Computed values

At the r2SCAN0 level, Zn7Se2Te5 in R3m, no. 160 shows a calculated lowest direct bandgap of 2.371 eV.
At the HSEsol level, a two-dimensional (2D) nanosheet of germanium selenide (uniaxial strain εxx = +1.2%, x ∥ shortest lattice vector) shows a calculated lowest direct bandgap of 1.221 eV.